reaction ScCp2Cl* → Sc(cyclo[CCHCHCHCH])CpCl* + H* on Al/Sc-terminated Al3Sc(111) precovered with 2.5 (Cp) per nm², 2.03 nm² cell
functional: rev-vdW-DF2
remark: the surface itself rearranges
r(C···H) of the scissile bond in the transition structure: 1.36 angstrom
modulus of the imaginary harmonic frequency of the transition structure on a rigid slab: 782 cm⁻¹
transition-state net Bader charge of the adsorbate: -0.94 e
ΔZPE‡ (forward): -0.18 eV

CH<sub>3</sub>C* dissociation to CH<sub>2</sub>C* + H* on the HfN(100) surface exposing both Hf and N
functional: rev-vdW-DF2
r(C···H) of the scissile bond in the transition structure: 1.67 angstrom
modulus of the imaginary harmonic frequency of the transition structure on a rigid slab: 707 cm⁻¹
transition-state net Bader charge of the adsorbate: -0.74 e
ΔZPE‡ (forward): -0.11 eV

CHNH* → CNH* + H* step on the (101) face of Al/Cu-terminated θ-CuAl<sub>2</sub>
functional: rev-vdW-DF2
r(C···H) of the scissile bond in the transition structure: 1.59 angstrom
modulus of the imaginary harmonic frequency of the transition structure on a rigid slab: 1025 cm⁻¹
transition-state net Bader charge of the adsorbate: -1.52 e
ΔZPE‡ (forward): -0.18 eV

reaction Rh(CH2CHCHCH2)(Cp)* → Rh(CH2CHCHCH)(Cp)* + H* on Rh(100)
functional: rev-vdW-DF2
remark: it probably has a faster way to split
r(C···H) of the scissile bond in the transition structure: 1.57 angstrom
modulus of the imaginary harmonic frequency of the transition structure on a rigid slab: 786 cm⁻¹
transition-state net Bader charge of the adsorbate: -0.30 e
ΔZPE‡ (forward): -0.07 eV

reaction acac* → CH<sub>3</sub>C(O)CHC(CH<sub>2</sub>)O* + H* on Al/Ru-terminated RuAl(110), acac: acetylacetonate
functional: rev-vdW-DF2
r(C···H) of the scissile bond in the transition structure: 1.52 angstrom
modulus of the imaginary harmonic frequency of the transition structure on a rigid slab: 759 cm⁻¹
transition-state net Bader charge of the adsorbate: -1.90 e
ΔZPE‡ (forward): -0.14 eV

CH<sub>3</sub>CCC* dissociation to CH<sub>2</sub>CCC* + H* on the CoSi<sub>2</sub>(110) surface exposing both Co and Si
functional: rev-vdW-DF2
r(C···H) of the scissile bond in the transition structure: 1.66 angstrom
modulus of the imaginary harmonic frequency of the transition structure on a rigid slab: 837 cm⁻¹
transition-state net Bader charge of the adsorbate: -1.59 e
ΔZPE‡ (forward): -0.14 eV

the reaction Sc(Me-amd)Cp2* → Sc(cyclo[CCHCHCHCH])(Me-amd)(Cp)* + H* on Sc/Si-terminated ScSi(010) (axes c < a < b), Me-amd: N,N'-dimethylacetamidinate
functional: rev-vdW-DF2
r(C···H) of the scissile bond in the transition structure: 1.67 angstrom
modulus of the imaginary harmonic frequency of the transition structure on a rigid slab: 1003 cm⁻¹
transition-state net Bader charge of the adsorbate: -1.61 e
ΔZPE‡ (forward): -0.18 eV

CH<sub>2</sub>CHCC* dissociation to CHCHCC* + H* on the Ti<sub>5</sub>Si<sub>3</sub>(0001) surface exposing both Si and Ti
functional: rev-vdW-DF2
remark: the program warned about an electronic state
r(C···H) of the scissile bond in the transition structure: 1.45 angstrom
modulus of the imaginary harmonic frequency of the transition structure on a rigid slab: 848 cm⁻¹
transition-state net Bader charge of the adsorbate: -2.71 e
ΔZPE‡ (forward): -0.16 eV